Calculated properties

With SevenNet-0 (machine-learned potential), we obtain for SrGaNbO5 (space group C2/c) a VRH shear modulus G of 48.14 GPa, an aggregate Young's modulus Y (VRH) of 124.5 GPa, a maximum phonon frequency at Γ (simulation cell) of 813.9 cm⁻¹, a VRH Poisson's ratio of 0.293, a polycrystalline longitudinal elastic wave velocity v_l of 5.842 km/s and a transverse elastic wave velocity in the polycrystal of 3.161 km/s. Calculations on the (1 1 0) face of strontium orthostannate (space group Cmce) (film 13.0 angstroms in thickness) with PBEsol yield an ionization potential of 5.32 eV. Calculations on a neutral Ge-on-Sn antisite defect (GeSn) (next to 3 S and 3 Se) in ordered Sn0.5Ge0.5S0.5Se1.5 (space group P3m1) (36-site supercell, all Δμ = 0 relative to the elemental phases) with r2SCAN+rVV10 (remark: doubtful: it includes the strain energy of another functional's geometry) yield an E_form of 0.85 eV. With PBEsol, we obtain for In at the Sc position (InSc) in N4ScZr4 (space group I4/m) (1 out of 4) a substitution energy E_sub of 4.05 eV. Calculations on a neutral Mg vacancy (VMg) (next to 5 Mg and 3 Pt) in Mg5Pt2 (space group P-1) (periodic cell with 28 atoms) with HSE06 yield a mean density of states in a window of roughly ±0.4 eV centred on E_F of 0.309 states/eV per atom. Calculations on CCoFe2Ga (space group P2/m) with r2SCAN yield a mean density of states in a window of roughly ±0.4 eV centred on E_F of 0.575 states/eV per atom, a spin polarisation in the vicinity of the Fermi level of -42.23 % and a largest local magnetic moment (spin contribution) of 2.155 Bohr magnetons. Calculations on KLiTe2Zn (space group C2/m) with r2SCAN yield a ΔE_f of -0.99 eV atom⁻¹. With rVV10, we obtain for ordered Hf0.5Ti0.5S2 (space group C2/m) a VRH shear modulus G of 26.59 GPa, an aggregate Young's modulus Y (VRH) of 65.70 GPa and a VRH Poisson's ratio of 0.235. Calculations on the (1 0 0) face of Co2Hf2In (space group P4/mbm) (film 7.1 angstroms in thickness) with r2SCAN+rVV10 yield an E_vac − E_F of 3.85 eV. Calculations on Al2S3Te2 (space group C2/m) with HSE06+D3(BJ) yield a ΔE_f of -0.62 eV atom⁻¹. Calculations on the (10-10) surface of Sr2CaAg3 (space group P-3m1) (9.3 Å film) with PBEsol yield an E_vac − E_F of 2.78 eV. Calculations on the (1 1 0) face of In8Sn3 (space group C2/m) (film 8.7 angstroms in thickness) with PBEsol yield an E_vac − E_F of 3.95 eV.